DFT results

When Si2GeO6 (C2) (+2.25% biaxial strain in the (001) plane, other dimensions held) is calculated with DFT (PBEsol) (remark: doubtful), the shortest distance from Ge to its first shell of neighbours is 1.759 Å and the longest distance from Ge to its first shell of neighbours is 1.760 Å.